Calculated properties

ZnInGaO₄ (R3m), Nb at the Ga position by r2SCAN (remark: the spin is unsure) => number of unpaired spins in charge state +2 0.0, number of unpaired spins in charge state +1 1
cubic BP, Mg interstitial by r2SCAN (remark: a lower state may be missing) => number of unpaired spins in charge state +2 0.0, number of unpaired spins in charge state +1 1, Mg site-projected magnetic moment inside the PAW augmentation sphere, defect charge +1 0.01 μ_B
α-As2Te3 (C2/m), C on As's site, on the 4i site with 3 Te neighbours at a mean 2.67 Å by r2SCAN+rVV10 (remark: a lower state may be missing) => number of unpaired spins in charge state +1 0.0, number of unpaired spins in charge state 0 1, number of unpaired spins in charge state -1 0.0, C site-projected magnetic moment inside the PAW augmentation sphere, defect charge 0 0.30 μ_B
ordered PbZr₀.₅Ti₀.₅O₃ (R3m), Nb at the Zr position by r2SCAN (remark: the spin is unsure) => number of unpaired spins in charge state +1 0.0, number of unpaired spins in charge state 0 1, number of unpaired spins in charge state -1 2, Nb site-projected magnetic moment inside the PAW augmentation sphere, defect charge 0 0.32 μ_B, Nb site-projected magnetic moment inside the PAW augmentation sphere, defect charge -1 0.55 μ_B
ZnO, Cr interstitial by r2SCAN (remark: a lower state may be missing) => number of unpaired spins in charge state +3 3, Cr site-projected magnetic moment inside the PAW augmentation sphere, defect charge +3 2.60 μ_B
ordered Ga₀.₁₂₅Al₀.₈₇₅N (Cm), O interstitial, ordered phase of the alloy by r2SCAN (remark: the spin is unsure; a lower state may be missing) => number of unpaired spins in charge state +1 1, number of unpaired spins in charge state 0 0.0, number of unpaired spins in charge state -2 0.0, O site-projected magnetic moment inside the PAW augmentation sphere, defect charge +1 0.09 μ_B
h-BN (P6₃/mmc), O at the N position by r2SCAN+rVV10 => number of unpaired spins in charge state +1 0.0, number of unpaired spins in charge state 0 1, number of unpaired spins in charge state -1 0.0
Si, Au interstitial by r2SCAN (remark: the spin is unsure; a lower state may be missing) => number of unpaired spins in charge state +1 0.0, number of unpaired spins in charge state 0 1, Au site-projected magnetic moment inside the PAW augmentation sphere, defect charge 0 0.10 μ_B
alpha-quartz SiO₂ (P3₂21), P at the O position by r2SCAN => number of unpaired spins in charge state +3 0.0, number of unpaired spins in charge state +2 1, number of unpaired spins in charge state +1 0.0, number of unpaired spins in charge state 0 1, number of unpaired spins in charge state -1 0.0
sinoite (Si₂ON₂), Ta at the Si position by r2SCAN (remark: the spin is unsure) => number of unpaired spins in charge state +1 0.0, number of unpaired spins in charge state 0 1, number of unpaired spins in charge state -2 1, number of unpaired spins in charge state -3 0.0, number of unpaired spins in charge state -4 1
baddeleyite-type HfO₂, Mn at the Hf position by r2SCAN => number of unpaired spins in charge state +1 2, number of unpaired spins in charge state 0 3, number of unpaired spins in charge state -1 4, number of unpaired spins in charge state -2 5, Mn site-projected magnetic moment inside the PAW augmentation sphere, defect charge +1 2.94 μ_B, Mn site-projected magnetic moment inside the PAW augmentation sphere, defect charge 0 2.94 μ_B
InP, Pd at the In position by r2SCAN+rVV10 (remark: the spin is unsure) => number of unpaired spins in charge state 0 1, number of unpaired spins in charge state -2 1, Pd site-projected magnetic moment inside the PAW augmentation sphere, defect charge 0 0.32 μ_B, Pd site-projected magnetic moment inside the PAW augmentation sphere, defect charge -2 0.34 μ_B